Simulation summary

Q: What does G0W0@ωB97X-D3(BJ)//ωB97X-D3(BJ) give for gaseous InCl3(thf) (name: trichloro(tetrahydrofuran)indium) (remark: not checked against measurements)?
A: The binding energy of the occupied level numbered 2 from the HOMO, degenerate sets counted once is 11.6 eV, the binding energy of the occupied level numbered 3 from the HOMO, degenerate sets counted once is 11.9 eV, the binding energy of the occupied level numbered 4 from the HOMO, degenerate sets counted once is 12.4 eV, the binding energy of the occupied level numbered 5 from the HOMO, degenerate sets counted once is 13.3 eV, the binding energy of the occupied level numbered 6 from the HOMO, degenerate sets counted once is 13.3 eV and the binding energy of the occupied level numbered 7 from the HOMO, degenerate sets counted once is 13.8 eV.

Task: estimate the G0W0@ωB97X-D3(BJ)//ωB97X-D3(BJ) result for gaseous TeHMe (name: hydrido(methyl)tellurium) (remark: not checked against measurements).
Answer: binding energy of the occupied level numbered 2 from the HOMO, degenerate sets counted once 10.9 eV, binding energy of the occupied level numbered 3 from the HOMO, degenerate sets counted once 12.4 eV, binding energy of the occupied level numbered 4 from the HOMO, degenerate sets counted once 14.9 eV, binding energy of the occupied level numbered 5 from the HOMO, degenerate sets counted once 19.1 eV and binding energy of the occupied level numbered 6 from the HOMO, degenerate sets counted once 23.2 eV